Computed values

## CoTeO4 (No. 113)
r2SCAN+rVV10 results
mass per unit volume: 6.33 g/cm^3
cohesive energy: 4.33 eV per atom
density of states at the Fermi level: 0.156 per eV per atom

## Sc3SbI6 (No. 174)
rev-vdW-DF2 results
mass per unit volume: 4.39 g/cm^3
ΔE vs. competing phases: 61 meV atom⁻¹

## CuNa4KO3 (No. 99)
DFT-r2SCAN results
mass per unit volume: 2.86 g/cm^3
ΔE vs. competing phases: 33 meV atom⁻¹

## HgTl2SiTe4 (No. 121)
r2SCAN+rVV10 results
mass per unit volume: 7.58 g/cm^3
cohesive energy: 2.79 eV per atom
measured: density 7.687 g/cm³ (tetragonal, X-ray density)